Calculated properties

At the optB88-vdW//rev-vdW-DF2 level, MoBr$_4$(ads) → MoBr$_3$(ads) + Br(ads) on Mo(110) at a N precoverage of 8.0 nm⁻² (slab area 1.12 × 10⁻¹⁴ cm² per cell) (remark: the same calculation in rev-vdW-DF2 missed its lab check on clean surfaces' barriers; an adsorbed state may be short-lived; the saddle has no imaginary mode on a rigid slab; the layer rearranges into a higher form than its reference, and a lower one may exist) shows a reverse activation barrier from the separately adsorbed products of 0.68 eV.
According to ωB97M-V//r2SCAN+rVV10, the reaction Al(acac)* + 2 F* → Al vacancy + AlF2(acac)(g) at a top Al atom (originally bonded to 2 O and 2 F) on amorphous-phase Al$_2$O$_3$, θ(F) = 7.2 nm⁻² (periodic surface cell, 1.11 nm² in area) (remark: not checked against measurements; one patch of a glass that a learned potential made; the surface is metastable, as it has a lower form) has a desorption energy of the etch product of 2.79 eV.
At the r²SCAN level, V_O close to the interface in SiO$_2$/Si(001) model 2 (5.0 Å into the amorphous SiO2 from interface 1, total charge +1, reaction: Si-H-Si → Si-Si + H on a nearby anion) (remark: one path at one site in one model; not checked against measurements) shows a forward barrier of 2.44 eV.
According to optB88-vdW//rev-vdW-DF2, the Al(N(CH$_3$)$_2$)2I surface species on the Al-terminated (110) facet of Al$_3$Ta (remark: the same calculation in rev-vdW-DF2 missed its lab check) has an adsorption energy (negative if bound) of -3.23 eV and a formation energy (against Al(s), CH4(g), NH3(g), HI(g) and H2(g)) of -1.24 eV.